DFT results

Q: What does r2SCAN with HSE06's shift give for Si0.59B0.34Zr0.07O1.83 glass (remark: a learned potential made the glass)?
A: The calculated Tauc gap is 6.48 eV and the refractive index at 633 nm is 1.518.

Task: estimate the r2SCAN with HSE06's shift result for Ti0.51Pb0.4Nb0.09O1.645 glass (remark: a learned potential made the glass).
Answer: calculated Tauc gap 3.63 eV and refractive index at 633 nm 2.342

Q: What does r2SCAN with HSE06's shift give for Ti0.67W0.24Si0.09O2.24 glass (remark: a learned potential made the glass)?
A: The calculated Tauc gap is 4.01 eV and the refractive index at 633 nm is 2.178.

Task: estimate the r2SCAN with HSE06's shift result for amorphous As28Sb8Te40Se24 (remark: a learned potential made the glass; this method failed a lab check: Tauc gap, between like materials).
Answer: calculated Tauc gap 0.912 eV

Q: What does r2SCAN with HSE06's shift give for melt-quenched amorphous ZrPbTiOx (Zr:Pb:Ti = 50:39:11) (remark: a learned potential made the glass)?
A: The calculated Tauc gap is 3.27 eV and the refractive index at 633 nm is 2.324.

Task: estimate the r2SCAN with HSE06's shift result for Si0.86Al0.14OxNy glass (N/(N+O) = 0.4) (remark: a learned potential made the glass).
Answer: calculated Tauc gap 5.63 eV and refractive index at 633 nm 1.716

Q: What does r2SCAN with HSE06's shift give for As28Ge8Se24Te40 glass (remark: a learned potential made the glass; this method failed a lab check: Tauc gap, between like materials)?
A: The calculated Tauc gap is 0.944 eV.

Q: What does r2SCAN with HSE06's shift give for As19Sb42Se39 glass (remark: a learned potential made the glass; this method failed a lab check: Tauc gap, between like materials)?
A: The calculated Tauc gap is 0.918 eV.

Q: What does r2SCAN with HSE06's shift give for Si0.75Na0.25O1.625 glass (remark: a learned potential made the glass)?
A: The calculated Tauc gap is 6.37 eV and the refractive index at 633 nm is 1.497.

Task: estimate the r2SCAN with HSE06's shift result for amorphous Ge27Sb26Sn15Se32 (remark: a learned potential made the glass; this method failed a lab check: Tauc gap, between like materials).
Answer: calculated Tauc gap 0.392 eV

Q: What does r2SCAN with HSE06's shift give for Ti0.55Hf0.27Al0.18O1.91 glass (remark: a learned potential made the glass)?
A: The calculated Tauc gap is 4.24 eV and the refractive index at 633 nm is 2.210.

Q: What does r2SCAN with HSE06's shift give for Ta0.5Pb0.45Ti0.05O1.8 glass (remark: a learned potential made the glass)?
A: The calculated Tauc gap is 3.89 eV and the refractive index at 633 nm is 2.209.

Task: estimate the r2SCAN with HSE06's shift result for S39Sb52Si9 glass (remark: a learned potential made the glass; this method failed a lab check: Tauc gap, between like materials).
Answer: calculated Tauc gap 0.669 eV

Q: What does r2SCAN with HSE06's shift give for amorphous Si70Al18B12 oxynitride with 25% N (remark: a learned potential made the glass)?
A: The calculated Tauc gap is 5.89 eV and the refractive index at 633 nm is 1.626.

Q: What does r2SCAN with HSE06's shift give for Ge18Si18Te64 glass (remark: a learned potential made the glass; this method failed a lab check: Tauc gap, between like materials)?
A: The calculated Tauc gap is 0.695 eV.

Q: What does r2SCAN with HSE06's shift give for Ge22S31Sb36Se11 glass (remark: a learned potential made the glass; this method failed a lab check: Tauc gap, between like materials)?
A: The calculated Tauc gap is 0.722 eV.